First-principles data

Crystal	Space group	Functional	Result
Cs2SbAs2	Fmmm	r²SCAN+rVV10	avg. Bader vol. (Cs) 41.6 Å^3; avg. Bader vol. (Sb) 45.8 Å^3; avg. Bader vol. (As) 38.2 Å^3
hexagonal Hf3Sn	P63/mmc	r²SCAN	avg. Bader vol. (Hf) 19.5 Å^3; avg. Bader vol. (Sn) 27.4 Å^3
ZrTi2NiIr2Al3	Amm2	r²SCAN	avg. Bader vol. (Zr) 13.0 Å^3; avg. Bader vol. (Ti) 10.0 Å^3; avg. Bader vol. (Ni) 24.4 Å^3; avg. Bader vol. (Ir) 27.8 Å^3; avg. Bader vol. (Al) 8.6 Å^3
Pd2AuAl2	P4/mbm	r²SCAN	avg. Bader vol. (Pd) 21.3 Å^3; avg. Bader vol. (Au) 20.4 Å^3; avg. Bader vol. (Al) 6.6 Å^3